Simulation summary

Formula; Symmetry; Method; Remark; ΔE_mix vs. C2 ScInSi2O7 and C2 ScInGe2O7 [meV/atom]
ScInSiGeO7; P1; PBEsol; doubtful: it includes the strain energy of another functional's geometry; 5.015